DFT results

compound, space group, system, method, bond length C-C (at the defect) [Å], bond length P-C (the shortest at the defect) [Å]
4H-SiC, "P6₃mc, No. 186", "(P(Si) + Cᵢ) complex, 4H structure, net charge -1, near-Cs geometry, strictly C1", RPBE at r²SCAN's lattice, 1.453, 1.639